Calculated properties

At the HSE06 + SOC level, the Al$_{0.8125}$Ga$_{0.1875}$As$_{0.8125}$Sb$_{0.1875}$/MgS heterojunction on a (110) GaAs substrate (remark: this method failed a lab check: barrier for electrons) shows a conduction-band offset (second layer minus the first layer) of 0.305 eV.
According to HSE06 + SOC, Ge/Si0.75Ge0.25 on Si0.25Ge0.75(001) has a conduction-band offset (second layer minus the first layer) of -0.531 eV, a valence-band offset (first layer minus the second layer) of 0.531 eV, a computed band gap E$_{g}$ of the first layer of 0.704 eV and a computed band gap E$_{g}$ of the second layer of 0.704 eV.
According to HSE06 + SOC, the ZnTe/MgS heterojunction on a (001) ZnSe$_{0.55}$Te$_{0.45}$ substrate has a conduction-band offset (second layer minus the first layer) of -0.249 eV, a valence-band offset (first layer minus the second layer) of 2.55 eV, a computed band gap E$_{g}$ of the first layer of 2.02 eV and a computed band gap E$_{g}$ of the second layer of 4.32 eV.
According to HSE06 + SOC, the Si$_{0.125}$Ge$_{0.875}$/Si heterojunction on a (001) Si$_{0.5}$Ge$_{0.5}$ substrate has a conduction-band offset (second layer minus the first layer) of -0.641 eV, a valence-band offset (first layer minus the second layer) of 0.657 eV, a computed band gap E$_{g}$ of the first layer of 0.777 eV and a computed band gap E$_{g}$ of the second layer of 0.793 eV.
At the HSE06 + SOC level, the CdSe/Zn$_{0.75}$Cd$_{0.25}$Se$_{0.5}$Te$_{0.5}$ heterojunction on a (001) Zn$_{0.125}$Cd$_{0.875}$Se substrate shows a conduction-band offset (second layer minus the first layer) of 0.740 eV, a valence-band offset (first layer minus the second layer) of -0.483 eV, a computed band gap E$_{g}$ of the first layer of 1.37 eV and a computed band gap E$_{g}$ of the second layer of 1.63 eV.
According to HSE06 + SOC, GaSb/InAs0.0625P0.9375 on InAs0.0625P0.9375(001) has a conduction-band offset (second layer minus the first layer) of -0.568 eV, a valence-band offset (first layer minus the second layer) of 1.22 eV, a computed band gap E$_{g}$ of the first layer of 0.658 eV and a computed band gap E$_{g}$ of the second layer of 1.30 eV.
According to HSE06 + SOC, the In$_{0.4375}$Ga$_{0.5625}$As$_{0.9375}$Sb$_{0.0625}$/Al$_{0.6875}$Ga$_{0.3125}$As$_{0.5}$Sb$_{0.5}$ heterojunction on a (001) InP substrate has a conduction-band offset (second layer minus the first layer) of 1.03 eV, a valence-band offset (first layer minus the second layer) of -0.00855 eV, a computed band gap E$_{g}$ of the first layer of 0.539 eV and a computed band gap E$_{g}$ of the second layer of 1.56 eV.
At the HSE06 + SOC level, the CdSe/Cd$_{0.125}$Mg$_{0.875}$Se heterojunction on a (001) Zn$_{0.125}$Cd$_{0.875}$Se substrate shows a conduction-band offset (second layer minus the first layer) of 1.06 eV, a valence-band offset (first layer minus the second layer) of 0.627 eV, a computed band gap E$_{g}$ of the first layer of 1.37 eV and a computed band gap E$_{g}$ of the second layer of 3.06 eV.
At the HSE06 + SOC level, the In$_{0.4375}$Ga$_{0.5625}$As$_{0.875}$P$_{0.125}$/In$_{0.6875}$Al$_{0.25}$Ga$_{0.0625}$As heterojunction on a (001) In$_{0.375}$Al$_{0.625}$As substrate shows a conduction-band offset (second layer minus the first layer) of 0.0715 eV, a valence-band offset (first layer minus the second layer) of 0.0168 eV, a computed band gap E$_{g}$ of the first layer of 0.839 eV and a computed band gap E$_{g}$ of the second layer of 0.927 eV.
According to HSE06 + SOC, InAs/In0.625Al0.0625Ga0.3125As on In0.75Al0.25As(001) has a conduction-band offset (second layer minus the first layer) of 0.131 eV, a valence-band offset (first layer minus the second layer) of 0.0725 eV, a computed band gap E$_{g}$ of the first layer of 0.316 eV and a computed band gap E$_{g}$ of the second layer of 0.519 eV.
According to HSE06 + SOC, the In$_{0.375}$Ga$_{0.625}$As/In$_{0.3125}$Al$_{0.375}$Ga$_{0.3125}$As heterojunction on a (001) In$_{0.375}$Al$_{0.625}$As substrate has a conduction-band offset (second layer minus the first layer) of 0.389 eV, a valence-band offset (first layer minus the second layer) of 0.199 eV, a computed band gap E$_{g}$ of the first layer of 0.726 eV and a computed band gap E$_{g}$ of the second layer of 1.31 eV.
At the HSE06 + SOC level, the In$_{0.4375}$Ga$_{0.5625}$Sb/AlSb heterojunction on a (001) In$_{0.125}$Al$_{0.875}$Sb substrate shows a conduction-band offset (second layer minus the first layer) of 0.674 eV, a valence-band offset (first layer minus the second layer) of 0.509 eV, a computed band gap E$_{g}$ of the first layer of 0.279 eV and a computed band gap E$_{g}$ of the second layer of 1.46 eV.